Simulation summary

According to DFT-HSE06, TlLu7Ge4O20 (Pc) has a calculated bandgap of 3.8 eV.